First-principles data

r2SCAN gives a hydrogen interstitial defect (Hᵢ) in orthorhombic SrMg₅Ge₂ (Immm) an E_bind (single H interstitial) of 0.23 eV, an effective volume of one added hydrogen atom of 1.1 Å^3 and a change in the cell's net magnetic moment due to a single hydrogen interstitial of 0.00 Bohr magnetons.
r2SCAN gives interstitial H in YMgPd (P-62m) an E_bind (single H interstitial) of 0.49 eV, an effective volume of one added hydrogen atom of 2.6 Å^3 and a change in the cell's net magnetic moment due to a single hydrogen interstitial of 0.00 Bohr magnetons.